Calculated properties

Rb3Cd2Br3Cl4 [Immm] was studied in r2SCAN+rVV10 shifted to the HSE06 gap, where its RI at 589 nm (along a) equals 1.77, its n_b(589 nm) equals 1.81 and its refractive index n_c at 589 nm equals 1.80. Within r2SCAN shifted to the HSE06 gap, KBiP4O12 [P21/c] is found to have an index of refraction at 589 nm for light polarized 49° from the c-axis of 1.68, a n_b(589 nm) of 1.70 and a refractive index n at 12° from [100] (λ = 589 nm) of 1.70. K2CeSi3O9 [P63/m] was studied in r2SCAN shifted to the HSE06 gap, where its refractive index perpendicular to the c axis at 589 nm equals 1.66 and its refractive index n_c at 589 nm equals 1.70. Sr2ZnAs2 [Cmc21] was studied in r2SCAN+rVV10 shifted to the HSE06 gap, where its RI at 589 nm (along a) equals 3.62, its n_b(589 nm) equals 3.46 and its refractive index n_c at 589 nm equals 3.47. Within r2SCAN+rVV10 shifted to the HSE06 gap, AgUI6 [P-31m] is found to have a refractive index perpendicular to the c axis at 589 nm of 2.61 and a refractive index n_c at 589 nm of 2.28. Within r2SCAN+rVV10 shifted to the HSE06 gap, K2LiCaBr5 [Cmc21] is found to have a RI at 589 nm (along a) of 1.74, a n_b(589 nm) of 1.74 and a refractive index n_c at 589 nm of 1.73. Within r2SCAN+rVV10 shifted to the HSE06 gap, RaPb4S5 [Immm] is found to have a RI at 589 nm (along a) of 3.89, a n_b(589 nm) of 3.99 and a refractive index n_c at 589 nm of 3.72. Within r2SCAN+rVV10 shifted to the HSE06 gap, Rb2KAlP2 [Ibam] is found to have a RI at 589 nm (along a) of 2.94, a n_b(589 nm) of 2.74 and a refractive index n_c at 589 nm of 2.70. TlCoMnS3 [P21/m] was studied in r2SCAN shifted to the HSE06 gap, where its index of refraction at 589 nm for light polarized 18° from the c-axis equals 2.15, its refractive index n at 33° from [100] (λ = 589 nm) equals 2.78 and its n_b(589 nm) equals 3.83. Within r2SCAN shifted to the HSE06 gap, RaY2PdO5 [P4/mbm] is found to have a refractive index perpendicular to the c axis at 589 nm of 2.17 and a refractive index n_c at 589 nm of 2.28. RbCoC4O4 [C2/c] was studied in r2SCAN shifted to the HSE06 gap, where its index of refraction at 589 nm for light polarized 11° from the c-axis equals 1.76, its refractive index n at 24° from [100] (λ = 589 nm) equals 1.78 and its n_b(589 nm) equals 1.83. ordered K0.75Na0.25Te [Immm] was studied in r2SCAN+rVV10 shifted to the HSE06 gap, where its RI at 589 nm (along a) equals 1.93, its n_b(589 nm) equals 3.05 and its refractive index n_c at 589 nm equals 1.98. BaSrBiSbO6 [P-1] was studied in r2SCAN shifted to the HSE06 gap+SOC, where its index of refraction at 589 nm for light polarized 43° from the c-axis equals 2.25, its refractive index for 589 nm light polarised at an angle of 49° to the b-axis equals 2.26 and its refractive index n at 36° from [100] (λ = 589 nm) equals 2.28. Within r2SCAN+rVV10 shifted to the HSE06 gap, C12H13CuN3O8 [P-1] is found to have a refractive index for 589 nm light polarised at an angle of 51° to the b-axis of 1.50, a refractive index n at 38° from [100] (λ = 589 nm) of 1.86 and an index of refraction at 589 nm for light polarized 37° from the c-axis of 1.91. Within r2SCAN shifted to the HSE06 gap, TlNd(SeO4)2 [C2/m] is found to have a n_b(589 nm) of 1.72, a refractive index at 589 nm for light polarized almost perpendicular to the bc plane of 1.72 and an index of refraction at 589 nm for light polarized 7° from the c-axis of 1.77. silver indium molybdate [P-3m1] was studied in r2SCAN shifted to the HSE06 gap, where its refractive index perpendicular to the c axis at 589 nm equals 1.97 and its refractive index n_c at 589 nm equals 2.00. Within r2SCAN+rVV10 shifted to the HSE06 gap, C5H5N6NaO [P21/c] is found to have an index of refraction at 589 nm for light polarized 5° from the c-axis of 1.50, a refractive index at 589 nm for light polarized almost perpendicular to the bc plane of 1.86 and a n_b(589 nm) of 2.01. CuAs2F8 [C2/m] was studied in r2SCAN+rVV10 shifted to the HSE06 gap, where its index of refraction at 589 nm for light polarized 42° from the c-axis equals 1.51, its n_b(589 nm) equals 1.51 and its refractive index n at 30° from [100] (λ = 589 nm) equals 1.66. Within r2SCAN shifted to the HSE06 gap, LiPaCS [R-3m] is found to have a refractive index perpendicular to the c axis at 589 nm of 3.73 and a refractive index n_c at 589 nm of 3.31. Within r2SCAN shifted to the HSE06 gap, Sr3Ta6Si4O26 [P-62m] is found to have a refractive index perpendicular to the c axis at 589 nm of 1.89 and a refractive index n_c at 589 nm of 2.01. Within r2SCAN+U+rVV10 shifted to the HSE06 gap, Ca3MnBr2Cl6 [C2/m] is found to have an index of refraction at 589 nm for light polarized 27° from the c-axis of 1.74, a n_b(589 nm) of 1.76 and a refractive index n at 24° from [100] (λ = 589 nm) of 1.77. Within r2SCAN+rVV10 shifted to the HSE06 gap, ordered Y2Se2.5S0.5 [C2/m] is found to have a 589 nm index of refraction with vibration direction nearly normal to (001) of 2.67, a n_b(589 nm) of 2.75 and a refractive index n at 3° from [100] (λ = 589 nm) of 2.81. Within r2SCAN shifted to the HSE06 gap, AlCrSe3 [Pnma] is found to have a RI at 589 nm (along a) of 3.17, a n_b(589 nm) of 3.38 and a refractive index n_c at 589 nm of 3.10. Within r2SCAN+rVV10 shifted to the HSE06 gap, C4H5BrN2S [Pca21] is found to have a RI at 589 nm (along a) of 2.16, a n_b(589 nm) of 1.84 and a refractive index n_c at 589 nm of 1.98. MgGa2GeN4 [I-42m] was studied in r2SCAN shifted to the HSE06 gap, where its refractive index perpendicular to the c axis at 589 nm equals 2.24 and its refractive index n_c at 589 nm equals 2.26. KNaThCl6 [P-31c] was studied in r2SCAN+rVV10 shifted to the HSE06 gap, where its refractive index perpendicular to the c axis at 589 nm equals 1.65 and its refractive index n_c at 589 nm equals 1.63. Na2Fe2OSe2 [I4/mmm] was studied in r2SCAN shifted to the HSE06 gap, where its refractive index perpendicular to the c axis at 589 nm equals 2.41 and its refractive index n_c at 589 nm equals 2.26. Within r2SCAN+rVV10 shifted to the HSE06 gap, Tl3Sb2AsTe6 [C2/m] is found to have a refractive index n at 35° from [100] (λ = 589 nm) of 5.74, a n_b(589 nm) of 5.93 and an index of refraction at 589 nm for light polarized 53° from the c-axis of 5.80. Within r2SCAN shifted to the HSE06 gap, TlCd2NpO6 [R3] is found to have a refractive index perpendicular to the c axis at 589 nm of 2.42 and a refractive index n_c at 589 nm of 2.59. In experiments on KH2PO4 (I-42d), the refractive index is 1.51 (in the basal plane, typical value). potassium dihydrogen phosphate [P2/c] was studied in r2SCAN shifted to the HSE06 gap, where its refractive index n at 61° from [100] (λ = 589 nm) equals 1.48, its n_b(589 nm) equals 1.49 and its index of refraction at 589 nm for light polarized 15° from the c-axis equals 1.54. BaCeAg2Cl8 [P-1] was studied in r2SCAN+rVV10 shifted to the HSE06 gap, where its index of refraction at 589 nm for light polarized 22° from the c-axis equals 1.94, its refractive index for 589 nm light polarised at an angle of 22° to the b-axis equals 1.91 and its refractive index n at 39° from [100] (λ = 589 nm) equals 2.18. CuInHfS3 [Cmcm] was studied in r2SCAN shifted to the HSE06 gap, where its RI at 589 nm (along a) equals 3.54, its n_b(589 nm) equals 3.35 and its refractive index n_c at 589 nm equals 3.59.